First-principles data

With PET-OMAD-S (machine-learned potential), we obtain for AuScCaSe3 (P21/m, #11) a lowest q = 0 optical phonon frequency ν_opt (minus sign if imaginary) of 35.09 cm^-1.
With DFT (PBEsol), we obtain for Sc2MgN (P63/mmc, #194) (+3% biaxial strain parallel to (0001)) a near-Fermi-level density of states (DOS, window half-width ≈ 0.2 eV) of 0.990 states/eV per atom, a total energy per atom referenced to zero strain of 19.78 meV atom⁻¹ and an average in-plane stress (tensile positive) of 5.936 GPa.
With DFT (PBEsol), we obtain for Sr2MgHg3 (Cm) an average volume per atom of 28 A^3/atom.
With DFT (PBEsol), we obtain for AuMo2Se4 (Fd-3m, #227) (fixed Cr2AuSe4 cell) a calculated band gap of 0.0 eV.
With PET-MAD-S 1.6 (machine-learned potential), we obtain for Y3Mg2 (P4/mmm, #123) a lowest q = 0 optical phonon frequency ν_opt (minus sign if imaginary) of 52.21 cm^-1.
Calculations on YKCs2Br6 (Fm-3m, #225) (+1.2% biaxial strain parallel to (001)) with B3PW91 yield a calculated band gap of 5.9 eV.
With DFT (PBEsol), we obtain for Al4Co2TaTi (Pmm2, #25) an enthalpy of formation of -0.3 eV per atom.
Calculations on Mn2VSi (P4/mmm, #123) (+3% biaxial strain parallel to (001)) with DFT (PBEsol) yield a near-Fermi-level density of states (DOS, window half-width ≈ 0.2 eV) of 0.760 states/eV per atom, an average band velocity magnitude at EF of 2.427 10⁵ m/s, a spin polarization ratio near the Fermi energy of -58.42 %, a maximum local spin moment of 0.602 μB, a MAE (positive for easy axis) of -0.021 meV atom⁻¹ and a magnetocrystalline anisotropy energy density (positive for an easy axis) of -0.300 MJ/m³.
With r2SCAN meta-GGA, we obtain for NiTa4 (Fmmm, #69) a calculated band gap of 0.0 eV.
Calculations on Fe5CoRh2 (P4/mmm) with vdW-DF2 yield a calculated band gap of 0.0 eV.
With DFT (PBEsol), we obtain for V2NaS2O (P4/mmm, #123) an average volume per atom of 16 A^3/atom.
With HSE06 hybrid DFT, we obtain for Sn2SeO5 (P-421c, #114) (fixed Sn2SO5 cell) an average nearest-neighbour interatomic distance of 1.825 angstrom and a mean distance between the selenium site and the 4 closest atoms of 1.639 angstrom.
Calculations on ULi4O5 (I4/m, #87) (+2.25% biaxial strain parallel to (001), zero out-of-plane strain) with DD-r2SCANH yield a calculated minimum direct band gap of 5.147 eV.
Calculations on Sn3SeTe2 (I4/mmm, #139) (at 3 GPa) with PET-OMat-S (machine-learned potential) yield an average volume per atom of 29 A^3/atom.
Calculations on YRu3Si2 (P6/mmm) with TPSS (remark: doubtful) yield a near-Fermi-level density of states (DOS, window half-width ≈ 0.2 eV) of 0.896 states/eV per atom.
Calculations on TlInSn2Bi2 (Cm) with PET-OMat-S (machine-learned potential) yield an enthalpy of formation of 0.0 eV per atom.